DFT results

1. LaFClI in R3m, ε$_{biax}$ = -0.75% in the (0001) plane: HSE06+D3 cell volume per atom 28.1 Å3/atom
2. PbSiGe$_2$ in C2/m, +1% [010] uniaxial strain: r²SCAN (remark: without LO-TO splitting) ω$_{max}$(Γ) 374 cm⁻¹
3. TaGaBa$_2$O$_6$ in P4/mmm: PET-OMAD-S (machine-learned potential) C$_{44}$ 102.8 GPa, ν$_H$ 0.238, polycrystalline longitudinal elastic wave velocity v$_l$ 5.999 km/s, shear sound speed (polycrystalline) 3.517 km/s, θ$_D$ from elastic constants 491.8 K
4. Hg2SnTe2Se2 in P2, at 6 GPa: GGA-PBEsol cell volume per atom 27.1 Å3/atom
5. Ti$_2$CSi in Imm2: PBEsol+DMFT largest long-lived d-shell local moment in the paramagnetic state 0.225 μ_B, largest instantaneous d-shell magnetic moment 1.608 μ_B, QP mass enhancement 1.224
6. IrCsO$_2$ in R$\bar{3}$m: r²SCAN calculated bandgap energy 1.73 eV
7. HfScN$_2$ in R$\bar{3}$m: GGA-PBEsol c-axis Drude plasma frequency 6.816 eV, direction-averaged ρλ 10.24 10⁻¹⁶ Ω m², resistivity–mean free path product in the basal plane 10.31 10⁻¹⁶ Ω m², bulk resistivity × MFP, c direction 10.11 10⁻¹⁶ Ω m², ΔE (vs. P4/mmm phase) 4.62 meV/atom, ν$_H$ 0.200
8. PbHfSe$_3$Te in P3m1: LDA electronic DOS in a window of about ±0.2 eV centered on the Fermi energy 0.229 states/eV per atom
9. SnPb$_2$S$_2$Te in P$\bar{3}$m1, -1.2% [0001] uniaxial strain: r²SCAN strain energy 0.644 meV/atom, tension-positive uniaxial stress -0.576 GPa
10. Cs2AgBiBr6 in Fm-3m, at 2 GPa: r²SCAN harmonic average of the effective mass of holes over crystal directions 0.343 m_0
11. Zn$_3$CdSeTe$_3$ in Amm2: GGA-PBEsol harmonic average of the effective mass of holes over crystal directions 0.176 m_0, G$_{Hill}$ 21.58 GPa, isotropic Young's modulus in the Voigt–Reuss–Hill (VRH) scheme 56.71 GPa, ν$_H$ 0.314, polycrystalline longitudinal elastic wave velocity v$_l$ 3.732 km/s
12. AlSrSiP$_3$ in P2$_1$: r²SCANh calculated bandgap energy 2.45 eV